First-principles data

Fe<sub>3</sub>MnHf<sub>4</sub> (110) surface (space group P4/mmm), 11.0 Å thick
functional: DFT-PBEsol
magnetic moment per atom: 0.32 μ_B/atom

NiRhAgCu3 (space group I4/mmm)
functional: hybrid DFT (HSE06)
magnetic moment per atom: 0.13 μ_B/atom

CoSnMgF<sub>6</sub> (11-20) surface (space group P312), 8.0 Å thick
functional: DFT-PBEsol
magnetic moment per atom: 0.33 μ_B/atom

CuCo<sub>3</sub> (11-20) surface (space group R-3m), 7.4 Å thick
functional: HISS
remark: doubtful: the cells may be in different spin or electronic states, so their differences needn't come from the stated change
magnetic moment per atom: 1.53 μ_B/atom

CuNi<sub>3</sub>Co<sub>6</sub> (110) surface (space group Amm2), 7.6 Å thick
functional: hybrid DFT (HSE06)
magnetic moment per atom: 1.48 μ_B/atom

Rh<sub>2</sub>NdB<sub>2</sub>C (space group I4/mmm)
functional: DFT-PBEsol
magnetic moment per atom: 0.50 μ_B/atom

Co<sub>6</sub>V<sub>7</sub>, film, in (10-11) orientation,, approx. thickness 8 Å, Ni instead of the outermost Co
functional: DFT-PBEsol
remark: doubtful: the cells may differ in a second way, such as a distortion that only some of them made, so their differences needn't come from the stated change
magnetic moment per atom: 0.24 μ_B/atom

RuRb<sub>2</sub>Cl<sub>5</sub>Br (100) surface (space group I4mm), 14.1 Å thick
functional: WC
magnetic moment per atom: 0.22 μ_B/atom

Pd<sub>2</sub>NpGe<sub>2</sub> (space group I4/mmm)
functional: DFT (LDA)
magnetic moment per atom: 0.76 μ_B/atom

Pt<sub>2</sub>Fe, film, in (10-10) orientation,, with a thickness of about 15 Å
functional: DFT-PBEsol
magnetic moment per atom: 1.30 μ_B/atom

ReMn<sub>3</sub>O<sub>6</sub> (space group P2<sub>1</sub>/c)
functional: DFT-PBEsol
remark: not the ground state; doubtful
magnetic moment per atom: 1.04 μ_B/atom

Cs2LiCrBr6 (space group P-3m1), (11-20) surface, 11.2 Å film
functional: hybrid DFT (HSE06)
magnetic moment per atom: 0.30 μ_B/atom

CuCoRu (10-10) surface (space group P-3m1), 8.9 Å thick
functional: DFT-PBEsol
magnetic moment per atom: 0.60 μ_B/atom

V<sub>2</sub>GeO<sub>6</sub> (space group C2/m)
functional: vdW-DF2
magnetic moment per atom: 0.22 μ_B/atom

VTa<sub>3</sub>N<sub>4</sub> (11-20) surface (space group P-6m2), 5.8 Å thick
functional: hybrid DFT (HSE06)
magnetic moment per atom: 0.12 μ_B/atom

Zr8Cr3Pt (space group C222)
functional: DFT (r2SCAN)
magnetic moment per atom: 0.38 μ_B/atom